{"formula": "B1 PbSe", "case": "neutral missing Se atom, in the lead-rich limit, using a cell of 32 atoms", "xc": "GGA-PBE", "remark": "doubtful", "defect formation energy [eV]": 1.19}
{"formula": "ordered Hf0.5Ti0.5Se2", "sg": "P-3m1", "case": "neutral Ti on the Hf site, 24-atom supercell, elemental reference states", "xc": "GGA-PBE", "remark": "doubtful: it includes the strain energy of another functional's geometry", "defect formation energy [eV]": 0.56}
{"formula": "BiSb3Se3Te3", "case": "neutral Se vacancy (next to 2 Bi and 4 Sb) in a sheet, 20-atom cell, from the pure elements", "xc": "r2SCAN+D4", "remark": "doubtful: it includes the strain energy of another functional's geometry", "defect formation energy [eV]": 2.05}
{"formula": "ordered Sn0.0625Ge0.0625Si0.875", "sg": "P-42m", "case": "neutral missing Si atom (site 5 of 5), 32-atom supercell, elemental reference states", "xc": "GGA-PBE", "remark": "doubtful: it includes the strain energy of another functional's geometry", "defect formation energy [eV]": 3.28}